DFT results

Within PBEsol with spin–orbit coupling, Ti3TaN4 in Pm-3m is found to have a superconducting temperature at other mu star (0.10) of 20 K and a superconducting temperature at other mu star (0.16) of 14 K.

Within r2SCAN, B2SO6 in #72 is found to have a rms displacement at 298 K (O, a) of 0.073 Å, a rms displacement at 298 K (O, b) of 0.096 Å and a rms displacement at 298 K (O, c) of 0.089 Å.

Within r2SCAN, BaAlTaO5 (barium aluminum tantalum oxide) in #15 is found to have a strongest infrared line of 552 cm-1, a strongest infrared line's intensity of 1568 km/mol, a total infrared intensity of 9452 km/mol and a highest polar longitudinal frequency of 823 cm-1.

AgMg3C4O12 in #5 was studied in r²SCAN and HSE06, where its electronic permittivity equals 3.76, its ionic permittivity equals 4.55, its refractive index equals 1.94, its birefringence equals 0.503, its reflectance below the gap equals 0.102 and its electronic polarisability equals 23.1 Å³ per formula unit.

Within r2SCAN, Er2CdGe2 in P4/mbm is found to have a highest phonon energy of 31 meV.

Within HSE06 with spin–orbit coupling, holes in BaMo4O8(PO4)2 in I-42m is found to have a Seebeck coefficient at 600 K (doping 1e+18 per cm³) of 767 μV/K, a Seebeck coefficient at 600 K (doping 1e+19 per cm³) of 569 μV/K, a Seebeck coefficient at 600 K (doping 1e+20 per cm³) of 371 μV/K and a Seebeck coefficient at 600 K (doping 1e+21 per cm³) of 182 μV/K.

Within r2SCAN, ZrLi2TeO6 in #146 (at T = 300 K) is found to have a frequency below which heat is carried (50%) of 82 cm-1 and a frequency below which heat is carried (90%) of 169 cm-1.

Electron carriers in PtN2S2 in #12 was studied in HSE06 with spin–orbit coupling, where its Seebeck coefficient at 600 K (doping 1e+18 per cm³) equals -789 μV/K, its Seebeck coefficient at 600 K (doping 1e+19 per cm³) equals -591 μV/K, its Seebeck coefficient at 600 K (doping 1e+20 per cm³) equals -393 μV/K and its Seebeck coefficient at 600 K (doping 1e+21 per cm³) equals -196 μV/K.